{"formula": "thorium impurity at the CSL Σ9 (114)[1-10] symmetric tilt boundary in fcc iridium", "case": "1.25 nm² per solute atom", "xc": "PBEsol", "remark": "the same calculation in r2SCAN missed its lab check", "segregation energy from a substitutional site in bulk Ir (negative if bound) (most stable site) [eV]": -3.56}
{"formula": "2H-MoTe2", "sg": "P6_3/mmc", "case": "In_{Mo} center", "xc": "HSE06", "remark": "not checked against measurements", "highest stable charge [e]": 1}
{"formula": "CHCCHCHCHC adsorbed at the (011) face of IrSi with Si termination (axis convention b < a < c)", "xc": "rev-vdW-DF2", "net Bader charge on the adsorbate [e]": -2.18, "work function change on adsorption (one adsorbate per 1.57 nm²) [eV]": -0.26, "highest harmonic wavenumber of the adsorbate [cm-1]": 3048}
{"formula": "dissociation of surface-bound cyclo[CH2CH2CH2CHCH] into cyclo[CH2CH2CHCHCH]* and H* on Al3Ti(110) terminated by Al", "xc": "harmonic transition-state theory on optB88-vdW//rev-vdW-DF2", "remark": "the same calculation in rev-vdW-DF2 missed its lab check on barriers", "log10 of the forward rate constant in s⁻¹ (200 °C)": 1.7, "log10 of the forward rate constant in s⁻¹ (300 °C)": 3.5, "log10 of the forward rate constant in s⁻¹ (400 °C)": 4.8, "log10 of the reaction probability per collision from the gas (300 °C)": -7.8}
{"formula": "Si vacancy near the SiO2/Si0.75Ge0.25(001) interface (Si0.75Ge0.25 strained to Si)", "case": "2.0 Å into the Si0.75Ge0.25 from interface 2, at a site bonded to 4 Si, Fermi level at the VBM of Si0.75Ge0.25, against Si", "xc": "r²SCAN", "remark": "one site in one model; a nearby site is lower; a lower state of another sort isn't counted; includes a wider rearrangement of the stack; the carrier is trapped on other atoms nearby; not converged with the cell's size; not checked against measurements", "formation energy (charge +1) [eV]": 3.72}
{"formula": "Al2O3", "case": "lattice Al atom given an initial recoil energy, corundum, CN = 6 (O), 190 atoms, 0 K, PKA direction [0.57 0.43 -1 -0.31], 3° off a PKA-to-ligand vector, impact parameter b = 0.1 Å to O 1.9 Å ahead", "xc": "r²SCAN molecular dynamics", "farthest excursion of the struck atom (after a recoil of 11.9 eV) [Å]": 0.75, "farthest excursion of the struck atom (after a recoil of 17.2 eV) [Å]": 0.85, "farthest excursion of the struck atom (after a recoil of 20.6 eV) [Å]": 0.91, "farthest excursion of the struck atom (after a recoil of 24.8 eV) [Å]": 0.97, "farthest excursion of the struck atom (after a recoil of 29.7 eV) [Å]": 1.04, "farthest excursion of the struck atom (after a recoil of 35.7 eV) [Å]": 1.12}
{"formula": "wurtzite-type AlN with gadolinium substituted on 16.7% of the cation sites", "case": "fully relaxed Al40Gd8N48 supercell, one special quasi-random structure", "xc": "r²SCAN+rVV10", "remark": "not checked against measurements", "lattice constant a [Å]": 3.227, "lattice constant c [Å]": 5.106}
{"formula": "HfZrO4", "sg": "Cmmm", "case": "Ta_{Hf} center", "xc": "G0W0 from r²SCAN + r²SCAN relaxation energies", "remark": "spin-orbit coupling matters here, and is left out; less sure for a partly filled d or f shell; the carriers may be the host's own; a charge may not be stable; the host's gap may be too narrow; not converged with the cell's size; not checked against measurements", "transition level above valence band (-2/-3) [eV]": 5.15}